- amorphous InGaZnO4 generated with a cooling rate of 3 K/ps, O atom (bonded to 4 In; 3.80 Å from the defect) at an O vacancy holding one H (charge +1; as H on metal; the missing O was bonded to 1 In, 1 Ga and 2 Zn; nearest metals Ga at 1.9 Å, Zn at 2.1 Å, Zn at 2.5 Å, In at 2.6 Å and Ga at 3.5 Å): LAK on r2SCAN geometries (remark: such values missed their lab check; a learned potential made the glass) quadrupole coupling C_Q of ¹⁷O 1.49 MHz